Compound	Space group	Case	Method	Remark	Result
Hf2 Se8 Ta1 Ti1	P2/m	vanadium at the Hf position (site 1 of 2), sublattice concentration 1/4	r2SCAN+D3(BJ)	-	cell parameter a 6.235 angstrom; unit cell dimension b 3.595 angstrom; lattice parameter c 12.28 angstrom; doped-site bond distance d_avg, averaged over the 6 nearest neighbours 2.554 angstrom; volume change per atom -2.788 %
BaPtGaSn2	I4mm	Sb substituting for Sn, 5% Sb	r2SCAN	-	cell parameter a 4.784 angstrom; lattice parameter c 11.03 angstrom; doped-site bond distance d_avg, averaged over the 4 nearest neighbours 2.858 angstrom; volume change per atom 0.036 %
Hf1 S3 Te1 Zr1	P-3m1	Br_S center (site 3 of 3), sublattice concentration 1/18	r2SCAN+D3(BJ)	-	cell parameter a 3.718 angstrom; lattice parameter c 24.69 angstrom; doped-site bond distance d_avg, averaged over the 3 nearest neighbours 2.813 angstrom; volume change per atom 0.501 %
Co2 Ni1 Pd3	Cm	-	r2SCAN	-	cell parameter a 13.50 angstrom; unit cell dimension b 2.670 angstrom; lattice parameter c 4.623 angstrom
In3 Sc1 Se6 Y2	C2/m	Gd_Y center, sublattice concentration 1/6	PBEsol	-	cell parameter a 6.950 angstrom; unit cell dimension b 11.99 angstrom; lattice parameter c 7.904 angstrom; doped-site bond distance d_avg, averaged over the 6 nearest neighbours 2.859 angstrom; volume change per atom 0.197 %
Ga5 Sc1 Zn1	P4/mmm	-	r2SCAN	-	cell parameter a 4.351 angstrom; lattice parameter c 6.522 angstrom
Ag1 Cd1 In1 Se3	Cm	-	HSE06	-	cell parameter a 14.33 angstrom; unit cell dimension b 4.295 angstrom; lattice parameter c 6.174 angstrom; ρ 5.541 g/cm³; average nearest-neighbour interatomic distance 2.603 angstrom; β (conventional cell) 115.5 deg
Mg3 Mn1 O4	Pmmm	N_O center (site 1 of 3), sublattice concentration 1/16	r2SCAN	-	cell parameter a 2.995 angstrom; unit cell dimension b 4.298 angstrom; lattice parameter c 5.999 angstrom; doped-site bond distance d_avg, averaged over the 6 nearest neighbours 2.080 angstrom; volume change per atom -0.097 %
Mo8 W3	C2/m	Ta_Mo center (site 4 of 4), sublattice concentration 1/24	r2SCAN	-	cell parameter a 9.991 angstrom; unit cell dimension b 3.158 angstrom; lattice parameter c 11.40 angstrom; doped-site bond distance d_avg, averaged over the 8 nearest neighbours 2.756 angstrom; volume change per atom 0.388 %
Nb1 S7 Se1 W3	Cm	-	r2SCAN+D3(BJ)	-	cell parameter a 25.30 angstrom; unit cell dimension b 3.227 angstrom; lattice parameter c 5.593 angstrom
Cu2HgSnS2Te2	C2	Mg substituting for Cu, 1 in 8	r2SCAN	-	cell parameter a 13.13 angstrom; unit cell dimension b 5.949 angstrom; lattice parameter c 5.975 angstrom; doped-site bond distance d_avg, averaged over the 2 nearest neighbours 2.450 angstrom; volume change per atom 2.517 %
TiTaMn4	F-43m	V substituting for Mn, 1 in 16	r2SCAN	doubtful: the cells may be in different spin or electronic states, so their differences needn't come from the stated change	cell parameter a 6.918 angstrom; doped-site bond distance d_avg, averaged over the 6 nearest neighbours 2.413 angstrom; volume change per atom 3.641 %
C1 N2 Ti3	Cmcm	-	r2SCAN	-	cell parameter a 4.252 angstrom; unit cell dimension b 12.82 angstrom; lattice parameter c 4.261 angstrom; ρ 5.250 g/cm³; average nearest-neighbour interatomic distance 2.116 angstrom; shortest interatomic distance 2.097 angstrom
F16 La3 Na3 O2 Sr3	P1	middle pair	HSE06	-	cell parameter a 7.322 angstrom; unit cell dimension b 7.386 angstrom; lattice parameter c 7.337 angstrom; minimum distance between the two oxygen atoms 3.681 angstrom
AlB3N4	R3m	As substituting for N (site 2 of 4), 25% As	r2SCAN	-	cell parameter a 2.919 angstrom; lattice parameter c 29.19 angstrom; doped-site bond distance d_avg, averaged over the 3 nearest neighbours 1.934 angstrom; volume change per atom 28.21 %
Ba2Zr3O8	C2/m	Ta substituting for Zr (site 1 of 2), 1 in 6	r2SCAN	-	cell parameter a 12.56 angstrom; unit cell dimension b 6.654 angstrom; lattice parameter c 5.449 angstrom; doped-site bond distance d_avg, averaged over the 6 nearest neighbours 2.020 angstrom; volume change per atom -1.270 %